Simulation summary

## CdSnZnO3 (P21/m), (010) surface, 8.8 Å film
PBEsol+U results
remark: doubtful: it includes the strain energy of another functional's geometry
surface energy γ: 0.64 J m⁻²

## (11-20) ordered Hg0.5Mg0.5Te surface (R3m), 9.2 Å film
GGA-PBEsol results
surface energy γ: 0.26 J m⁻²

## (100) ordered Cd0.4Zn0.6S0.4Se0.6 surface (Imm2), 6.0 Å film
BEEF-vdW results
remark: doubtful: it includes the strain energy of another functional's geometry
surface energy γ: 0.39 J m⁻²

## (110) B2 ScIr surface, 6.8 Å film
rVV10 results
remark: doubtful: it includes the strain energy of another functional's geometry
surface energy γ: 1.96 J m⁻²

## TiRh (Cmcm), (010) surface, 9.3 Å film
MACE-MPA-0 (machine-learned potential) results
surface energy γ: 1.59 J m⁻²

## (100) intermetallic Zr2Ni2Sn surface (P42/mnm), 7.0 Å film
GGA-PBEsol results
surface energy γ: 2.06 J m⁻²

## CaAu4Ag2 (I4/mmm), (101) surface, 4.3 Å film
r2SCAN meta-GGA results
surface energy γ: 1.00 J m⁻²

## Sc5Co2In4 (Pbam), (100) surface, 11.2 Å film
r2SCAN meta-GGA results
surface energy γ: 1.32 J m⁻²

## KHgSe (potassium mercury selenide) (C2/m), (001)-oriented surface, 21.7 Å film
PET-MAD-S 1.6+D3(BJ) (machine-learned potential) results
surface energy γ: 0.26 J m⁻²

## La3Ru2Cu4 (C2/m), (010) surface, 6.3 Å film
PET-MAD-S 1.6 (machine-learned potential) results
surface energy γ: 1.07 J m⁻²

## (11-20) intermetallic YAgAl surface (P-6m2), 6.9 Å film
r2SCAN+D3(BJ)-ATM results
remark: doubtful: the cells may differ in a second way, such as a distortion that only some of them made, so their differences needn't come from the stated change
surface energy γ: 1.50 J m⁻²

## (110) intermetallic YRhPdIn surface (F-43m), 7.0 Å film
HSE06 hybrid DFT results
remark: doubtful: it includes the strain energy of another functional's geometry
surface energy γ: 1.11 J m⁻²

## SrAgP (P63/mmc), (11-20) surface, 6.5 Å film
HISS results
remark: doubtful: it includes the strain energy of another functional's geometry
surface energy γ: 1.00 J m⁻²

## (010) Ca2RhGeSn surface (C2/m), 4.4 Å film
r2SCAN+D3(BJ) results
remark: doubtful: it includes the strain energy of another functional's geometry
surface energy γ: 1.22 J m⁻²

## NaLaTiO4 (sodium lanthanum titanium oxide) (P4/nmm), (100)-oriented surface, 3.7 Å film
HSE06 hybrid DFT results
surface energy γ: 0.71 J m⁻²

## YCuS2 (yttrium copper sulfide) (P212121), (001)-oriented surface, 6.2 Å film
PET-OMat-S (machine-learned potential) results
surface energy γ: 0.42 J m⁻²

## AlNbCN (P3m1), (11-20) surface, 4.8 Å film
PET-MAD-S 1.6 (machine-learned potential) results
surface energy γ: 1.87 J m⁻²

## TaPt2Pd (Pmmn), (100) surface, 13.6 Å film
HSE06 hybrid DFT results
remark: doubtful: it includes the strain energy of another functional's geometry
surface energy γ: 2.00 J m⁻²

## (010) AgHgSI surface (P212121), 3.8 Å film
GGA-PBEsol results
surface energy γ: 0.13 J m⁻²

## (001) rocksalt neptunium monosulfide surface, 8.1 Å film
PET-OMat-S (machine-learned potential) results
surface energy γ: 0.72 J m⁻²

## CaRhN (calcium rhodium nitride) (P4/mmm), (110)-oriented surface, 5.0 Å film
HSE06 hybrid DFT results
remark: doubtful: it includes the strain energy of another functional's geometry
surface energy γ: 0.72 J m⁻²

## (11-20) LuSF surface (R-3m), 5.8 Å film
GGA-PBEsol results
surface energy γ: 0.95 J m⁻²

## (100) CuGa2AsTe2 surface (I-4m2), 6.2 Å film
PET-MAD-S 1.6 (machine-learned potential) results
surface energy γ: 0.54 J m⁻²

## (100) intermetallic BaGa surface (I4/mmm), 3.7 Å film
DFT-LDA results
remark: doubtful: it includes the strain energy of another functional's geometry
surface energy γ: 0.87 J m⁻²

## Y2AuSi2 (yttrium gold silicide) (P4/mbm), (100)-oriented surface, 10.2 Å film
BLYP results
remark: doubtful: it includes the strain energy of another functional's geometry
surface energy γ: 0.85 J m⁻²

## Ta5Sb4 (tantalum antimonide) (I4/m), (001)-oriented surface, 5.3 Å film
GGA-PBEsol results
surface energy γ: 1.75 J m⁻²

## Cu3BiSe4 (Pmn21), (010) surface, 13.7 Å film
DFT-LDA results
remark: doubtful: it includes the strain energy of another functional's geometry
surface energy γ: 0.41 J m⁻²

## CaAg2GeS4 (I222), (100) surface, 6.8 Å film
GGA-PBEsol results
surface energy γ: 0.20 J m⁻²

## Na3AuO2 (sodium gold oxide) (P42/mnm), (100)-oriented surface, 14.5 Å film
GGA-PBEsol results
surface energy γ: 0.53 J m⁻²

## (100) intermetallic BaZrIr surface (P4/nmm), 9.3 Å film
GGA-PBEsol results
surface energy γ: 1.07 J m⁻²

## BaCuSnSb (Cmcm), (100) surface, 11.8 Å film
GGA-PBEsol results
surface energy γ: 0.75 J m⁻²

## (110) intermetallic MgAgSn surface (F-43m), 9.1 Å film
PET-MAD-S 1.6 (machine-learned potential) results
surface energy γ: 0.88 J m⁻²